With r2SCAN+U, we obtain for Zn2NiSeO6 in C2/c a Ni atomic magnetic moment μ(Ni) of 1.68 Bohr magnetons. With r2SCAN, we obtain for tetragonal UCuAsN in P4/nmm a U atomic magnetic moment μ(U) of 1.12 Bohr magnetons, a Cu atomic magnetic moment μ(Cu) of -0.07 Bohr magnetons, an As atomic magnetic moment μ(As) of -0.09 Bohr magnetons and a N atomic magnetic moment μ(N) of -0.13 Bohr magnetons. With r2SCAN, we obtain for cubic YbNi4Tl in F-43m an Yb atomic magnetic moment μ(Yb) of 0.11 Bohr magnetons and a Ni atomic magnetic moment μ(Ni) of 0.23 Bohr magnetons. Calculations on orthorhombic V5Mo6Mn in Immm with r2SCAN yield a Mn atomic magnetic moment μ(Mn) of 1.10 Bohr magnetons. With r2SCAN, we obtain for cubic Ba4MnPa3O12 in Im-3m a Mn atomic magnetic moment μ(Mn) of 4.27 Bohr magnetons and a Pa atomic magnetic moment μ(Pa) of 0.27 Bohr magnetons. With r2SCAN+rVV10, we obtain for trigonal HgU2I6 in P-31m a U atomic magnetic moment μ(U) of 2.84 Bohr magnetons. Calculations on orthorhombic Cr2Co3Ni3 in Pmmm with r2SCAN yield a Cr atomic magnetic moment μ(Cr) of 2.68 Bohr magnetons. Calculations on trigonal CaInVF6 in P312 with r2SCAN+U yield a V atomic magnetic moment μ(V) of 1.55 Bohr magnetons. With r2SCAN+rVV10, we obtain for C12H12CoN10O10S2 in P-1 a Co atomic magnetic moment μ(Co) of 2.56 Bohr magnetons. Calculations on C24H28EuLiN8S4 in C2 with r2SCAN+rVV10 yield a Eu atomic magnetic moment μ(Eu) of 6.23 Bohr magnetons. Calculations on hexagonal LaCo2Al in P63/mmc with r2SCAN yield a La atomic magnetic moment μ(La) of -0.05 Bohr magnetons, a Co atomic magnetic moment μ(Co) of 1.64 Bohr magnetons and an Al atomic magnetic moment μ(Al) of -0.04 Bohr magnetons. Calculations on Cs2CaPuI6 in Fm-3m with r2SCAN+rVV10 yield a Pu atomic magnetic moment μ(Pu) of 5.59 Bohr magnetons. Calculations on rhombohedral Hg3FeO2F6 in R-3m with r2SCAN+U+rVV10 yield a Hg atomic magnetic moment μ(Hg) of 0.03 Bohr magnetons, a Fe atomic magnetic moment μ(Fe) of 4.05 Bohr magnetons, an O atomic magnetic moment μ(O) of 0.35 Bohr magnetons and a F atomic magnetic moment μ(F) of 0.08 Bohr magnetons. With r2SCAN+rVV10, we obtain for triclinic Y6FeBr10 in P-1 a Fe atomic magnetic moment μ(Fe) of -0.82 Bohr magnetons. With r2SCAN+rVV10, we obtain for monoclinic Rb2CdU2Se6 in C2/m a U atomic magnetic moment μ(U) of 2.04 Bohr magnetons. Calculations on Ni2Pd in I4/mmm with r2SCAN yield a Ni atomic magnetic moment μ(Ni) of 0.88 Bohr magnetons and a Pd atomic magnetic moment μ(Pd) of 0.25 Bohr magnetons. With r2SCAN+rVV10, we obtain for monoclinic Rb2NaPuBr6 in P21/c a Pu atomic magnetic moment μ(Pu) of 4.80 Bohr magnetons. With r2SCAN, we obtain for orthorhombic TaW2MnB4 in Pmm2 a Mn atomic magnetic moment μ(Mn) of 2.66 Bohr magnetons. Calculations on cubic Cs2RbZnF6 in Fm-3m with r2SCAN yield a Zn atomic magnetic moment μ(Zn) of 0.27 Bohr magnetons and a F atomic magnetic moment μ(F) of 0.12 Bohr magnetons. Calculations on triclinic Cs2Pu3RuO12 in P-1 with r2SCAN+U yield a Ru atomic magnetic moment μ(Ru) of 1.43 Bohr magnetons. With r2SCAN, we obtain for monoclinic Ba2CdRuO6 in C2/m a Ru atomic magnetic moment μ(Ru) of 1.08 Bohr magnetons. With r2SCAN, we obtain for Fe5NiAl6 in Cmmm a Ni atomic magnetic moment μ(Ni) of -0.07 Bohr magnetons. With r2SCAN+U, we obtain for CePu2O4 in Fd-3m a Ce atomic magnetic moment μ(Ce) of 1.09 Bohr magnetons and an O atomic magnetic moment μ(O) of -0.05 Bohr magnetons. With r2SCAN+U, we obtain for NaTl2V3F12 in R-3m a V atomic magnetic moment μ(V) of 1.52 Bohr magnetons. With r2SCAN, we obtain for FeCo7 in P4/mmm a Fe atomic magnetic moment μ(Fe) of 2.93 Bohr magnetons. Calculations on tetragonal Ti2CrIr in P4/mmm with r2SCAN yield a Ti atomic magnetic moment μ(Ti) of -0.36 Bohr magnetons, a Cr atomic magnetic moment μ(Cr) of 1.63 Bohr magnetons and an Ir atomic magnetic moment μ(Ir) of 0.08 Bohr magnetons. With r2SCAN, we obtain for orthorhombic Sc2MgZr4 in Cmmm a Sc atomic magnetic moment μ(Sc) of 0.17 Bohr magnetons. Calculations on Ag3Cr(NH3)6(CN)6·2H2O in P-1 with r2SCAN+rVV10 yield a Cr atomic magnetic moment μ(Cr) of 2.53 Bohr magnetons. Calculations on rhombohedral RbTl2VCl6 in R-3 with r2SCAN+U+rVV10 yield a V atomic magnetic moment μ(V) of 1.75 Bohr magnetons. With r2SCAN, we obtain for orthorhombic NiPd in Pmma a Ni atomic magnetic moment μ(Ni) of 0.99 Bohr magnetons and a Pd atomic magnetic moment μ(Pd) of 0.27 Bohr magnetons. With r2SCAN, we obtain for Fe13Co2 in C2/m a Co atomic magnetic moment μ(Co) of 1.94 Bohr magnetons. With r2SCAN, we obtain for CoPd2Cu in R-3m a Co atomic magnetic moment μ(Co) of 2.21 Bohr magnetons and a Pd atomic magnetic moment μ(Pd) of 0.20 Bohr magnetons.